DFT results

Formula	Space group	System	Theory	Cleavage energy E_cl [J m⁻²]
InGaSe2	Cm	2D form, 4 layers	rVV10	0.46